DFT results

With DFT-HSE06, we obtain for the (100) surface of SrPt2InSb (P21/m) (9.4 Å film) (remark: doubtful: it includes the strain energy of another functional's geometry) a surface energy of 0.75 J/m².
Calculations on a (010)-oriented film of AcLaS4 (approximately 8 Å thick, indexed in the ordered unit cell, with Sc on the outermost Ac sites) with HISS yield an electron affinity of 3.14 eV.
With DD-PBE0, we obtain for a Sb_W center in monoclinic WAlO4 (C2/m, no. 12) (substitution level 1/6) (remark: doubtful) a net spin moment of the cell of 1 μB.
Calculations on the (11-20) surface of HfAgZn (P-6m2) (11.3 Å film) with DFT-r2SCAN yield a surface energy of 1.66 J/m².
Calculations on the (100) face of monoclinic Sc3Pd7 (C2/m, no. 12) (7.0 Å thick) with DFT-PBEsol (remark: doubtful) yield a density of states within about 0.2 eV of the Fermi level of 0.535 states/eV per atom.
With DFT-PBEsol, we obtain for orthorhombic BeCd2O3 (Cmc2_1, no. 36) a formation energy of -1.58 eV per atom.
With HISS, we obtain for the (110) face of orthorhombic Ti2V2GaS8 (Imm2, no. 44) (14.5 Å thick) a net magnetic moment of 0.38 μB per atom.
Calculations on Co3Pd3Ni (R3m) with EAM (force field) yield a volume of 12.9 Å³ per atom.
Calculations on the (11-20) surface of CoCu2Al (R3m) (7.8 Å film) with DFT-PBEsol yield a work function of 4.30 eV.
Calculations on hexagonal LaAuAs (P6_3/mmc, no. 194) with DFT-r2SCAN yield a lattice constant a of 4.404 Å and a lattice constant c of 8.549 Å.
With HSEsol, we obtain for tetragonal Ti4IrAu (P4/mmm, no. 123) a density of states within about 0.2 eV of the Fermi level of 0.328 states/eV per atom.
Calculations on Hf substituting for Ta in TaCo7 (Fm-3m) (1 in 4) with DFT-r2SCAN yield a density of states within about 0.4 eV of the Fermi level of 0.724 states/eV per atom, a spin polarisation near the Fermi level of -67.67 %, a net spin moment of the cell of 39.68 μB and a largest spin moment on one atom of 2.068 μB.
Calculations on the (110) face of tetragonal WPd3Cu2 (P4/mmm, no. 123) (7.8 Å thick) with DFT-HSE06 (remark: doubtful: it includes the strain energy of another functional's geometry) yield a surface energy of 1.84 J/m².
With r²SCAN+rVV10, we obtain for a neutral Rh vacancy in half-Heusler HfRhAs (F-43m) (24-atom cell, from the pure elements) (remark: doubtful: it includes the strain energy of another functional's geometry) a formation energy of 2.73 eV.
With DFT-r2SCAN, we obtain for the (010) face of orthorhombic ordered Zr0.6Ti0.4N (Immm, no. 71) (4.4 Å thick) a mean distance to the nearest neighbour of 2.143 Å, a distance between the film's outermost nuclei of 2.438 Å and a shortest distance between two atoms of 2.063 Å.
With DFT-HSE06, we obtain for the (100) surface of Ni3Ge (Pmmn) (8.1 Å film) a calculated band gap of 0.00 eV.